{"formula": "GaN(0001), with OH on three in four of the top Ga atoms and H2O on the rest, after adsorbing 1.9 HCl per nm²", "case": "1.05 nm² cell", "xc": "RPBE//r²SCAN+rVV10", "remark": "a rebuilt layer, which a real surface needn't reach; the polar slab has an unscreened field; the starting surface has a lower form", "shift of the vacuum level from the unmodified surface (against the potential deep in the slab) [eV]": 0.42}
{"formula": "clean NiO(100) surface", "case": "etch step PF3(g) → F (on 1 Ni) + PF2 (on 1 O), which forms POF2, where the POF2 is held as an anion (PF3 breaking its P-F bond), 1.38 nm² cell", "xc": "rev-vdW-DF2//r²SCAN+rVV10", "remark": "not checked against measurements; no Hubbard U", "reaction energy (from the separated reactants to the product) [eV]": -0.02}
{"formula": "orthorhombic IrSi", "sg": "Pnma, #62", "case": "platinum substitutional on iridium", "xc": "RPBE on r²SCAN geometries", "remark": "not checked against measurements", "solution energy (against bulk Pt and bulk Ir) [eV]": -0.29}
{"formula": "cubic ordered AlSb₀.₇₅As₀.₂₅", "sg": "P4̄3m, #215", "case": "silver substitutional on aluminum, an ordered alloy", "xc": "hybrid DFT (HSE06)", "remark": "spin-orbit coupling matters here, and is left out; less sure for a partly filled d or f shell", "transition level above valence band (0/-1) [eV]": 0.41, "transition level below conduction band (0/-1) [eV]": 1.02, "transition level above valence band (-1/-2) [eV]": 0.91, "transition level below conduction band (-1/-2) [eV]": 0.51}
{"formula": "Aurivillius-phase SrBi₂Ta₂O₉", "sg": "Cmc2₁, #36", "case": "arsenic substitutional on oxygen, on the 8b site with 1 Ta neighbours at a mean 1.89 Å, with the pure elements as reservoirs", "xc": "hybrid DFT (HSE06)", "remark": "not checked against measurements", "formation energy with Fermi level at valence band top (charge +3) [eV]": -2.68}
{"formula": "intermediate in the aqueous cleavage of the Ge-O bond of Ge(GeH3)3-OGeH3 (a cluster model of germanium's native oxide) by HCl", "case": "3 further explicit waters, etchant at 1 mol/L, its parts already together, associative path; at this point: adduct", "xc": "B3LYP-D4/C-PCM", "Ge-O distance (bond to the leaving group) [Å]": 2.240, "Ge-Cl distance (new bond) [Å]": 2.555, "angle between the new bond and the bond to the leaving group [degrees]": 177}
{"formula": "NaCl-type GaN with 8.33% Li and 16.7% Si substitution on the cation sublattice", "case": "stress-free, one quasi-random Ga36Si8Li4N48 cell", "xc": "HSE06 on r²SCAN+rVV10 geometries", "remark": "the same calculation in r2SCAN+rVV10 missed its lab check", "energy relative to the wurtzite phase [meV per formula unit]": 803.6}
{"formula": "clean (111) face of Y₂O₃ in the bixbyite structure", "case": "etch step *Y + *OH + HF(g) → *Y-F + H2O(g) (HF turning OH into H2O; once the site has reacted with 1 HF), 1.94 nm² cell", "xc": "transition-state theory on RPBE//r²SCAN+rVV10", "remark": "not checked against measurements; a higher saddle may lie on the way; the barrier may be largely the molecule's release from another site", "log10 of the rate of crossing the barrier in s⁻¹ (from the gas at 1 Torr, per free site, 600 °C)": 1.1, "log10 of the rate constant of crossing the barrier in s⁻¹ (from the adsorbed state, 25 °C)": -4.5, "log10 of the rate constant of crossing the barrier in s⁻¹ (from the adsorbed state, 250 °C)": 3.1, "log10 of the rate constant of crossing the barrier in s⁻¹ (from the adsorbed state, 600 °C)": 7.1}
{"formula": "amorphous phase of In-Ga-Zn-O with 4:1:1 cation stoichiometry", "case": "O atom (bonded to 1 In and 2 Zn at 1.90 to 2.07 Å), defect-free, quenched sample 6", "xc": "HSE06 on r²SCAN geometries", "remark": "such values missed their lab check; a learned potential made the glass", "quadrupole coupling C_Q of ¹⁷O [MHz]": 5.37}
{"formula": "amorphous Ga2O3", "case": "O atom (bonded to 3 Ga; 2.92 Å from the defect) at an O vacancy (charge +2; the missing O was bonded to 3 Ga; nearest metals Ga at 1.9 Å, Ga at 2.2 Å, Ga at 2.9 Å, Ga at 3.0 Å and Ga at 3.2 Å)", "xc": "DFT (r2SCAN)", "remark": "not checked against measurements; a learned potential made the glass; includes a lasting rearrangement of the glass; without the cell's charged background, about 0.2 eV higher per unit of positive charge; with the core hole its sign may differ", "initial-state O 1s binding-energy shift (relative to its element's mean in the defect-free film) [eV]": 0.69, "initial-state O 1s binding-energy shift (relative to the same atom without the defect) [eV]": 0.26}
{"formula": "reaction AlH(hfac)* → Al(hfac)* + H* on Al/Cu-terminated η2-CuAl(001) (axes b < c < a)", "case": "hfac: hexafluoroacetylacetonate", "xc": "rev-vdW-DF2", "Al-H distance in the transition state (breaking bond) [Å]": 2.55, "magnitude of the transition state's imaginary frequency (rigid slab) [cm-1]": 474, "net Bader charge on the adsorbate in the transition state [e]": -1.69, "zero-point correction to the forward barrier [eV]": -0.07}
{"formula": "α-cristobalite SiO2(101) with 4.9 NH2 per nm²", "case": "band of the antisymmetric N-H stretch of weakly hydrogen-bonded NH2 bonded to Hf and Si (one mode per cell) at the reacting site after the step N-H* + HfCl4 → N-HfCl3* + HCl, 1.6 nm² cell", "xc": "r²SCAN+rVV10", "remark": "such values missed their lab check in r2SCAN+rVV10; one of several forms of this termination; the product may have lower forms", "harmonic wavenumber [cm-1]": 3478, "harmonic wavenumber with D in place of H [cm-1]": 2553}
{"formula": "OH-terminated amorphous InGaZnO₄ (6.9 OH nm⁻²)", "case": "N atom (in C6H16HfN2; bonded to 2 C and Hf) of the adsorbed product of the step O-H* + O-Hf(NEtMe)3* → (O)2Hf(NEtMe)2* + HNEtMe (earlier: Hf(NEtMe)4 binds at O-H and loses NEtMe as HNEtMe), coverage 0.86 per nm²", "xc": "PBEsol ΔSCF on r²SCAN+rVV10 geometries", "remark": "not checked against measurements; one small patch, and a learned potential made the glass; the surface is metastable, as it has a lower form; the product may have lower forms", "core-level N 1s binding-energy shift (relative to N bonded to 2 C and Hf in gaseous Hf(NEtMe)4) [eV]": 0.03}
{"formula": "an extra Pt atom in hydrogenated amorphous silicon carbonitride (SiCN:H) with 39% H", "case": "mean over cells' lowest sites", "xc": "DD-PBE0 on r²SCAN geometries", "remark": "not checked against measurements; the glass is a bond-switching model", "transition level above valence band (+2/0) [eV]": 1.56, "transition level above valence band (0/-1) [eV]": 4.31}
{"formula": "amorphous Ga-Zn oxide (Ga:Zn = 5:1)", "case": "O atom (of a hydroxyl; neighbours Ga at 1.93 Å (which has 4 O), Zn at 2.18 Å (3 O), Ga at 2.23 Å (5 O); H at 1.008 Å; 1.01 Å from the defect) at interstitial H (charge -1; as a hydroxyl; nearest metals Ga at 2.4 Å, Ga at 2.6 Å, Zn at 2.6 Å, Ga at 2.7 Å and Zn at 2.9 Å)", "xc": "HSE06 on r²SCAN geometries", "remark": "such values missed their lab check; a learned potential made the glass; metals trap two of the electrons; includes a lasting rearrangement of the glass", "quadrupole coupling C_Q of ¹⁷O [MHz]": -3.86, "field-gradient asymmetry η": 0.41}
{"formula": "wurtzite AlN with Zn on 25% of the cation sites and Sn on 25% of the cation sites", "case": "stress-free, one quasi-random Al24Zn12Sn12N48 cell", "xc": "HSE06 on r²SCAN+rVV10 geometries", "remark": "this method missed its lab check", "computed band gap (counting any defect levels) [eV]": 1.74}